Simulation summary

* Zr3W4N12 (P4/nbm): DFT-r2SCAN average volume per atom 13 Å3/atom